HSE run on PbAc2NiO6 (space group C2/m) finished: calculated energy gap = 2.30 eV
r2SCAN+rVV10 run on CsRb2Pa3S8 (space group Cm) finished: density of electronic states at εF = 0.38 per eV per atom
r²SCAN run on Na3Ag(CO3)2 (space group C2/m) finished: average electron effective mass = 0.70 m0
r²SCAN run on YMn2GaC (space group Cmcm) finished: Y 4d PDOS per atom integrated over occupied states = 2.1, Mn 3d PDOS per atom integrated over occupied states = 5.6, mean energy of the filled manganese 3d states measured from the Fermi level = -2.82 eV, Ga 4s PDOS per atom integrated over occupied states = 1.3, mean energy of the filled gallium 4s states measured from the Fermi level = -7.15 eV, Ga 4p PDOS per atom integrated over occupied states = 2.7
r2SCAN+rVV10 run on K2Zr(C2O4)3·2H2O (space group C2/c) finished: energy offset between the first and second valence bands = 0.00 eV
r²SCAN run on Ca2ScPt4Ga3 (space group P-4m2) finished: magnitude of e²qQ/h at the Sc site = 5.44 MHz, highest zero-field quadrupole resonance frequency of the Sc nuclei = 1.17 MHz
r²SCAN run on Zr2Pd3In (space group P-3m1) finished: B0 = 140 GPa
r²SCAN run on CaReF6 (space group R-3) finished: shortest Re–F distance = 1.96 Å, shortest Ca–F distance = 2.25 Å